With r2SCAN, we obtain for monoclinic Al8ZnIr2 (C2/m) an elastic stiffness constant C44 of 75.0 GPa, an elastic stiffness constant C55 of 90.1 GPa, an elastic stiffness constant C66 of 66.0 GPa, an elastic stiffness constant C15 of 6.3 GPa, an elastic stiffness constant C25 of -4.6 GPa and an elastic stiffness constant C35 of 3.5 GPa. With r2SCAN+U, we obtain for monoclinic MnCoY2O6 (P21/c) an elastic stiffness constant C46 of 0.5 GPa.